Computed values

| compound | symmetry | system | method | Si–Si distance for the most elongated Si–Si neighbor pair under 0% shear strain [Å] | Si–Si distance for the most elongated Si–Si neighbor pair under 1.4% shear strain [Å] | Si–Si distance for the most elongated Si–Si neighbor pair under 3.5% shear strain [Å] | Si–Si distance for the most elongated Si–Si neighbor pair under 7% shear strain [Å] | Si–Si distance for the most elongated Si–Si neighbor pair under 10.5% shear strain [Å] | Si–Si distance for the most elongated Si–Si neighbor pair under 14% shear strain [Å] |
|---|---|---|---|---|---|---|---|---|---|
| silicon | Fd-3m | ordered alloy formed by replacing 1 out of every 16 Si atoms with As, neutral Si15As cell of symmetry F-43m, in shear on (111) along [11-2], other stresses relaxed | r²SCAN | 2.343 | 2.344 | 2.346 | 2.352 | 2.359 | 2.367 |